Task: estimate the vdW-DF2 result for SiH3(NMe2) adsorbed on bare ZrN(100) (molecularly adsorbed at 0.73 per nm²) (remark: the same calculation in r2SCAN+rVV10 missed its lab check).
Answer: binding energy to the surface (negative if bound) -1.21 eV

Q: What does r²SCAN+rVV10 give for Si2Cl6/m-HfO2(001) (clean surface) (molecularly adsorbed at 0.95 per nm²) (remark: not checked against measurements; the surface is metastable, as it has a lower form; at best metastable, as a reacted form is lower in r2SCAN+rVV10)?
A: The binding energy to the surface (negative if bound) is -3.06 eV.